First-principles data

| Compound | Symmetry | Case | Theory | Remark | γ<sub>surf</sub> [J/m^2] |
|---|---|---|---|---|---|
| InSb | - | (110) slab, 9.2-Å-thick slab | PET-OMat-S (machine-learned potential) | - | 0.35 |
| tetragonal Hf<sub>2</sub>TiCN<sub>2</sub> | I4/mmm, tetragonal | (001) slab, 6.9-Å-thick slab | LDA | doubtful: it includes the strain energy of another functional's geometry | 1.48 |
| Ir5CoAl6 | Cmmm | (010) surface, 6.4 Å film | LDA | doubtful: it includes the strain energy of another functional's geometry | 2.55 |
| SnBi | Cmce | (001) surface, 6.5 Å film | MACE-MPA-0 (machine-learned potential) | - | 0.22 |
| Na2Au | I4/mcm | (101) surface, 4.4 Å film | PBEsol | - | 0.40 |
| orthorhombic ordered Hf<sub>0.5</sub>Ti<sub>0.5</sub>Si | Pmn2<sub>1</sub>, orthorhombic | (100) slab, 5.5-Å-thick slab | MACE-MPA-0 (machine-learned potential) | - | 1.85 |
| trigonal ordered In<sub>0.5</sub>Ga<sub>0.5</sub>Sb | P3m1, trigonal | (11-20) slab, 6.7-Å-thick slab | PBE | doubtful: it includes the strain energy of another functional's geometry | 0.35 |
| AlIn5As6 | Cm | (010) surface, 12.7 Å film | PBE | doubtful: it includes the strain energy of another functional's geometry | 0.46 |
| gamma-TiAl | P4/mmm, tetragonal | (101) slab, 6.9-Å-thick slab | PET-MAD-S 1.6 (machine-learned potential) | - | 1.87 |
| tetragonal YIrCoSi<sub>2</sub> | I-4m2, tetragonal | (100) slab, 9.9-Å-thick slab | PET-OMat-S (machine-learned potential) | - | 2.00 |
| tetragonal PtPdSi | I-4m2, tetragonal | (100) slab, 12.1-Å-thick slab | PBEsol | - | 1.47 |
| cubic PbGe | F-43m, cubic | (110) slab, 9.1-Å-thick slab | PBE | - | 0.50 |
| chalcopyrite MgSnAs<sub>2</sub> | - | (110) slab, 8.7-Å-thick slab | revPBE+D3(BJ) | doubtful: it includes the strain energy of another functional's geometry | 0.81 |
| tetragonal WP | I4<sub>1</sub>md, tetragonal | (110) slab, 3.4-Å-thick slab | SevenNet-l3i5 (machine-learned potential) | - | 1.84 |
| L12 MgAg<sub>3</sub> | - | (111) slab, 4.7-Å-thick slab | EAM (force field) | - | 0.74 |
| wurtzite CdSe | P6<sub>3</sub>mc, hexagonal | (11-20) slab, 8.6-Å-thick slab | PBE | doubtful: it includes the strain energy of another functional's geometry | 0.22 |